DFT results

* LaDyTi2O5S2 (I4mm, No. 107): r2SCAN (remark: 4f moments left out) net magnetic moment μ 0.0 μB per atom
* GdAlTeO6 (P-31c, No. 163): r2SCAN (remark: the magnetic order is undecided) net magnetic moment μ 0.8 μB per atom
* CsAu2 (Immm, No. 71): r2SCAN+rVV10 net magnetic moment μ 0.0 μB per atom
* La3Ti4Si2N11 (P4bm): revTPSS net magnetic moment μ 0.0 μB per atom